Computed values

r2SCAN+rVV10 gives a slab model of the tetragonal HfO2 (101) surface (P42/nmc, free-standing, 6 cation layers) (indexing cell 3.6 × 3.6 × 5.2 Å, adsorbates: none, defects per 45 Å² cell: 2 La_Hf and 1 V_O, dopant location: middle layers) (remark: not checked against measurements; includes the doped film's leaving its phase) a reaction energy for La doping that consumes hexagonal La2O3 and yields monoclinic HfO2 of -0.480 eV per La and an abs. change in face-to-face E_vac offset (doped vs. undoped) of 0.48 eV. r2SCAN on r2SCAN+rVV10 geometries gives a slab model of the monoclinic Hf0.5Zr0.5O2 (-111) surface (P21/c, free-standing, 6 cation layers) (Hf and Zr in alternate planes, bare, doped with 1 La for Hf and 1 interstitial H per 44 Å² cell, dopants in the outermost cation layer) (remark: not checked against measurements) an energy to dissolve hexagonal La2O3 along with H2O in the host and precipitate monoclinic HfO2 of -1.768 eV per La and a doping-induced shift of the dopant-side vacuum level relative to the far-side vacuum level of -1.28 eV.